Calculated properties

With HSE06, we obtain for the Si_Hf–Mg_Hf pair in polar orthorhombic hafnium oxide (Pca21, #29) (charge -1, spin 1/2, about C1 symmetry, nucleus: Hf with 7 O at 2.03 to 2.44 Å, 2.44 Å from the atom with the most spin) (remark: this charge is never the stable one; the electron may be partly the host's own; the isotropic part lacks core polarization) a ¹⁷⁷Hf A-tensor eigenvalue of smallest magnitude of -4.94 MHz, a ¹⁷⁷Hf principal hyperfine coupling constant (middle by magnitude) of -5.12 MHz and a ¹⁷⁷Hf A-tensor eigenvalue of largest magnitude of -5.43 MHz.